When an atomically thin sheet of In₃Al₂GaSe₆ (uniaxially strained by +0.75% along a shortest lattice vector) is calculated with GGA-PBE (remark: doubtful), the ionization energy is 6.13 eV. When a sheet of Bi4S3Te3 is calculated with HSE, the ionization energy is 5.79 eV. When an atomically thin sheet of Re₂Se₃S is calculated with GGA-PBEsol (remark: doubtful), the ionization energy is 5.32 eV. When an atomically thin sheet of CaH₄CdO₄ is calculated with optB88-vdW, the ionization energy is 4.90 eV. We ran r²SCAN on an atomically thin sheet of WSeTe (+4.8% in-plane biaxial strain) (remark: doubtful) and found that its ionization energy is 5.38 eV. We ran HSE06@PBE on a sheet of LaOBiS2 and found that its ionization energy is 5.54 eV. When an atomically thin sheet of SnPtS₃Se (uniaxially strained by +6% along a shortest lattice vector) is calculated with GGA-PBEsol (remark: doubtful), the ionization energy is 6.21 eV. We ran PBE+D3 on an atomically thin sheet of Be₂SnSe₆O and found that its ionization energy is 5.94 eV. We ran GGA-PBE on an atomically thin sheet of W₂MoS₅Se (uniaxially strained by +0.5% along a shortest lattice vector) (remark: doubtful) and found that its ionization energy is 5.80 eV. We ran GGA-PBEsol on an atomically thin sheet of CrPSe₄ (+2.4% in-plane biaxial strain) and found that its ionization energy is 5.33 eV. When an atomically thin sheet of WSSe (uniaxial ΔL/L0 = +2% along the in-plane direction orthogonal to a shortest lattice vector) is calculated with RPBE, the ionization energy is 5.24 eV. We ran r²SCAN on an atomically thin sheet of HgSbSe₂S and found that its ionization energy is 6.04 eV.